At the PBEsol level, interstitial F at the coincidence interface of Si-terminated NiSi2(111) with Si-terminated 3C-SiC(111) (one solute atom per 1.13 nm², matched at 9:13 surface cells, rotated by 13.9°, SiC strained by 2.9% and 2.9%) (remark: not checked against measurements; an idealized interface, with no sites tried inside the SiC) shows a segregation energy of the most favorable segregation site, with respect to an interstitial site in bulk NiSi2 (negative for binding) of -1.81 eV.